BaSrNCl in R-3m, no. 166 was studied in r2SCAN+rVV10, where its calculated band gap equals 1.63 eV. In the lab, AlPO4 (phase not stated) shows an optical gap of 8.1 eV. Within GGA-PBE, low-cristobalite AlPO4 in C2221 is found to have a calculated band gap of 5.47 eV. SrV2O6 in I4/mmm was studied in HSE06 hybrid DFT, where its calculated band gap equals 2.02 eV. Within r2SCAN meta-GGA, Cu2Be3Te4 in P-43m is found to have a calculated band gap of 0.76 eV. IrSCl3 in C2, no. 5 was studied in HSE06 hybrid DFT, where its calculated band gap equals 3.14 eV. buetschliite (K2Ca(CO3)2) was studied in r2SCANh, where its calculated band gap equals 6.05 eV. Within PBE0, LuInF6 in Fm-3m is found to have a calculated band gap of 8.72 eV. Within an optimally tuned hybrid with spin-orbit coupling, CaMg2As2 in P-3m1, no. 164 is found to have a calculated band gap of 2.13 eV. BaCuScSe3 in Cmcm was studied in vdW-DF3-opt2, where its calculated band gap equals 0.58 eV. Within HSE06 hybrid DFT, KAg2TaS4 in I-42m, no. 121 is found to have a calculated band gap of 1.79 eV. NaAg2PS4 in I-42m, no. 121 was studied in HSE06 hybrid DFT, where its calculated band gap equals 1.60 eV. Within HSE06 hybrid DFT, Hf7O8N4 in P1, no. 1 is found to have a calculated band gap of 4.62 eV. K2BiNbO6 in Ima2 was studied in HSE06 hybrid DFT, where its calculated band gap equals 0.91 eV. Within HSE06+D3, CsTlO2 in P63/mmc, no. 194 is found to have a calculated band gap of 2.36 eV. Experimentally, GeO2 (amorphous) has an optical gap of 5.63 eV. Within HSE06 hybrid DFT, ideal β-cristobalite GeO2 in Fd-3m is found to have a calculated band gap of 5.01 eV. RbLiS in P4/nmm, no. 129 was studied in r2SCAN+rVV10, where its calculated band gap equals 3.45 eV.